| Formula | Space group | System | Theory | Remark | Result |
|---|---|---|---|---|---|
| Cd6S3Se2Te | Cm | uniaxial [100] strain of +0.5% | LDA | - | theoretical lowest direct band-gap energy E_dir 0.219 eV |
| Pb2Mo | I4/mmm | - | MACE-MPA-0 (machine-learned potential) | - | lowest zone-center optical phonon frequency (negative if imaginary) 87.11 1/cm |
| MoLaNaO5 | P4/nmm | - | PBEsol | without LO-TO splitting | highest optical phonon frequency at Γ 874 1/cm |
| Al3Cu3Ir2 | P-6m2 | P = 6 GPa | PBE | - | unit-cell edge length a 4.177 angstrom; c lattice constant 7.588 angstrom; mass density 9.502 g/cc; mean nearest-neighbor separation 2.444 angstrom; minimum first-shell coordination distance d_min of Cu 2.412 angstrom; distance from Cu to its farthest first-shell neighbor 2.714 angstrom |